crystal, space group, case, method, remark, result
(110)-oriented tetragonal CoAgCu4 surface, P4mm, 3.7-Å-thick slab, r2SCAN, doubtful, spin polarisation near the Fermi level -36.50 %
(001)-oriented orthorhombic Au3Ga2Al surface, Pmmn, 10.5-Å-thick slab, r2SCAN, -, mean distance to the nearest neighbour 2.570 Å; distance between the film's outermost nuclei 8.491 Å; shortest distance between two atoms 2.472 Å
cubic MnCo2Pb, Fm-3m, -, PBEsol, -, magnetic moment 1.27 μB/atom
orthorhombic BaYb2NiO5, Immm, -, HSE06, 4f moments left out, magnetic moment 0.22 μB/atom
(100)-oriented tetragonal U2Co2Al surface, P4/mbm, 3.5-Å-thick slab, PBEsol+SOC, -, work function 3.51 eV
triclinic Ag2CdZn3Ga2S8, P1, "Ge_Ga center (site 2 of 2), 1 out of 4", r2SCAN, -, substitution energy 2.30 eV
monoclinic Cu3AgZn2Ge2Se8, C2, -, r2SCAN, -, energy of mixing from Ag2ZnGeSe4 and Cu2ZnGeSe4 in the I-42m structure 7.857 meV/atom
tetragonal ReSSe, I-4m2, "neutral H_i center, supercell of 24 atoms", r2SCAN, -, largest shift of a host atom 0.138 Å
Y10FeNiTe8, P4/m, -, HSE06, -, volume 28.2 Å³/atom
MgPdGa, P-62m, "(10-10) surface, 8.5 Å film", SOGGA, -, work function 4.23 eV
Ru2O5, C2/m, -, WC, -, density of states within about 0.2 eV of the Fermi level 0.395 states/eV per atom
rhombohedral Sc3Rh4Ga, R-3m, "neutral V_Sc center (8-fold site), supercell of 32 atoms", r2SCAN, -, mean outward shift of the defect site's first shell of neighbours 0.023 Å; largest shift of a host atom 0.105 Å
ZnV2O4, I41/amd, -, PBEsol+DMFT, not the ground state, largest lasting moment of a d shell in the paramagnet 1.913 μB; largest instantaneous moment of a d shell 2.137 μB
triclinic Lu4Zr3O12, P-1, "neutral V_Zr center (site 1 of 2), supercell of 38 atoms", HSE06, -, mean outward shift of the defect site's first shell of neighbours 0.193 Å; largest shift of a host atom 0.618 Å
In6Ga4AsP5Sb4, C2, -, r2SCAN, -, energy of mixing from In3Ga2As3Sb2 and In3Ga2P3Sb2 in the I-4m2 structure 2.143 meV/atom
(110)-oriented tetragonal Al2AsBi surface, I-42d, 10.6-Å-thick slab, r2SCAN, -, calculated band gap 0.78 eV
(0001)-oriented hexagonal Ti4Al3 surface, P63/m, 11.2-Å-thick slab, PET-MAD-S 1.6 (machine-learned potential), -, surface energy 1.81 J/m2
TaNbC2, P-6m2, "neutral Nb interstitial, 32-atom cell, from the pure elements", r2SCAN, doubtful, formation energy 4.69 eV
rhombohedral NaHgF3, R3c, -, PET-MAD-S 1.6 (machine-learned potential), without LO-TO splitting, highest zone-center phonon 406 cm-1
(100)-oriented orthorhombic scandium sesquitelluride surface, Fddd, 6.1-Å-thick slab, HSE06, -, calculated band gap 1.00 eV
orthorhombic Si2CN4, Aea2, "Rh_Si center, dopant: Rh, 25%", HSE06, -, calculated widest gap near the Fermi level 2.543 eV; calculated gap between filled and empty levels 1.292 eV; net spin moment of the cell 1 μB; largest spin moment on one atom 0.463 μB
orthorhombic SrRu2Ge2, Fddd, -, LDA, doubtful: it includes the strain energy of another functional's geometry, formation energy -0.47 eV/atom
LaYS2, R-3m, -, HSE06, doubtful: it includes the strain energy of another functional's geometry, formation energy -2.29 eV/atom
trigonal Ba3Ti2PbO9, P-3m1, "neutral Ba_i center, supercell of 30 atoms", r²SCAN+rVV10, -, calculated widest gap near the Fermi level 1.986 eV; calculated gap between filled and empty levels 1.986 eV
(010)-oriented monoclinic Rb2Se5 surface, C2/m, 12.7-Å-thick slab, HSE06, -, surface energy 0.22 J/m2
(100)-oriented monoclinic Cs3Rb2I5 surface, C2/m, 15.3-Å-thick slab, HSE06, -, mean distance to the nearest neighbour 3.654 Å; distance between the film's outermost nuclei 13.82 Å; shortest distance between two atoms 3.493 Å
monoclinic In4GaAs3Sb2, Cm, -, r2SCAN, -, shortest distance between two atoms 2.471 Å
monoclinic Bi2SSeTe, C2/m, -, r²SCAN+rVV10, doubtful: it includes the strain energy of another functional's geometry, formation energy -0.41 eV/atom
hexagonal Pd2InGa, P63/mmc, -, rev-vdW-DF2, -, density of states within about 0.2 eV of the Fermi level 0.273 states/eV per atom
rhombohedral Pd3AuP8, R-3, "neutral V_Pd center, 24-atom supercell, referenced to the pure elements", r2SCAN, -, formation energy 4.29 eV
trigonal discandium carbide, P-3m1, "W_Sc center, 1 out of 18", PBEsol, -, substitution energy 0.81 eV
triclinic Ag2SnGeSi2P6, P1, -, PET-OMAD-S (machine-learned potential), -, volume 20.7 Å³/atom